According to PBEsol, the (10-11) surface of Nb6Cu7 [R-3m] (4.2 Å film) has a surface energy per unit area of 2.33 J/m^2.
According to optPBE-vdW, a Pb substitutional on Sn in half-Heusler CoSnTa (1 in 8) has a computed maximum gap around the Fermi energy of 1.016 eV and a computed ε(lowest unoccupied) − ε(highest occupied) of 1.016 eV.
According to HISS, a (110)-cut slab of FeMn4Ni4Pt (about 9 Å thick (on the ordered crystal's own axes)) has a net magnetization of 2.39 μB per atom.
At the HSE06 level, the (11-20) surface of Y4PdCu2Zn [R-3m] (9.8 Å film) shows a work function Φ of 3.30 eV.
At the r2SCAN level, ordered Ba0.5Ca0.5N2 [No. 5] shows an electronic density of states near the Fermi level (within about 0.4 eV) of 0.469 states/eV per atom.
At the r2SCAN level, a Sc substitutional on Cu in delafossite AlCuO2 [No. 166] (1 in 16) shows a total spin moment ms of the cell of 0.000 μ_B and a maximum spin magnetic moment on a single atom of 0.000 μ_B.
According to r2SCAN, a neutral In monovacancy (site 3 of 5) in a sheet of GaIn5Se5Te (36-atom cell) has a separation of the outermost nuclei along the surface normal of 5.607 angstrom, an average outward breathing displacement of the defect's nearest neighbours of -0.725 angstrom and a maximum atomic displacement in the host lattice of 1.381 angstrom.
At the optB88-vdW level, an IrSi2Y2(100) slab [No. 127] (9.7 Å film) (remark: doubtful: it includes the strain energy of another functional's geometry) shows a surface energy per unit area of 1.66 J/m^2.
According to r2SCAN, an AlFeGe(001) slab [No. 129] (16.4 Å film) has an electronic density of states near the Fermi level (within about 0.2 eV) of 0.481 states/eV per atom.
According to r2SCAN, a neutral Cu monovacancy in CuSiY [No. 47] (24-atom cell) has an electronic density of states near the Fermi level (within about 0.4 eV) of 0.464 states/eV per atom.
According to rVV10, an I substitutional on Se (site 5 of 6) in S2Se6TaW3 [No. 6] (1 in 12) has an electronic density of states near the Fermi level (within about 0.4 eV) of 0.350 states/eV per atom.
According to SevenNet-0 (machine-learned potential), AuGaZr [No. 62] (remark: doubtful: it relaxed to a cell whose proportions differ from the given one's by over 8%) has a bulk modulus of 128 GPa.
According to HSE06+BSE, a 2D form of AlLiP2S6 [No. 15] (1 layer) has an EB of the lowest-lying direct exciton of 1.310 eV and an excitation energy of the lowest-lying bright excitonic state of 3.072 eV.
At the LDA level, the (110) surface of CuInSn [F-43m] (13.4 Å film) (remark: doubtful: it includes the strain energy of another functional's geometry) shows a surface energy per unit area of 0.89 J/m^2.
At the vdW-DF2 level, a vanadium substitutional on Zn in stannite Cu2SiTe4Zn [No. 121] (1 in 5) (remark: doubtful: it includes the strain energy of another functional's geometry) shows a substitution energy of 1.11 eV.
According to HSE12, a Na substitutional on Sr in Ga10PdSr2 [No. 139] (1 in 4) has an electronic density of states near the Fermi level (within about 0.4 eV) of 0.219 states/eV per atom.